First-principles data

Compound & System & Method & Remark & Lower limit of log10 of the uptake rate on W(110) over that on SiO2 (250 °C) & Lower limit of log10 of the uptake rate on W(110) over that on SiO2 (350 °C) & Upper limit of log10 of the uptake rate on W(110) over that on SiO2 (250 °C) & Upper limit of log10 of the uptake rate on W(110) over that on SiO2 (350 °C) \\
\hline
W(110) (clean) vs. a-SiO2 (4.1 OH nm⁻²) & initial uptake of tricarbonyl(trimethylenemethane)ruthenium with no inhibitor, precursor partial pressure 10 Pa & transition-state theory on optB88-vdW//r2SCAN+rVV10 (no better than guessing on published processes) & r2SCAN+rVV10 missed its lab check on sticking probabilities; first steps on ideal surfaces, not a film's selectivity; one patch of a glass that a learned potential made; the limits are for a further step that takes 1 s or no time; the reference surface relaxed to a lower form; the slab has a lower form; this approach missed its lab check on selectivity; uptake on W(110) may be too high & 4.7 & 4.8 & 6.9 & 8.7 \\